Within PBEsol on HSE06 geometries, Ta<sub>Si</sub> in diamond cubic Si in Fd-3m (charge -1, spin 1, about Td symmetry, nucleus: Si with 4 Si at 2.35 to 2.36 Å, 7.72 Å from the atom with the most spin, mean of 12 alike) (remark: the isotropic part lacks core polarization) is found to have a Fermi-contact hyperfine coupling a for silicon-29 of -1.96 MHz and an anisotropic part b of the silicon-29 hyperfine interaction (where A∥ = a + 2b) of 0.07 MHz.